First-principles data

Crystal & Space group & Method & Theoretical excess of the least direct gap over the band gap in mBJ [eV] \\
\hline
ZnMoN2 & P6_3mc & mBJ & 1.21 \\
ZnGaPS & R3m & mBJ & 0.30 \\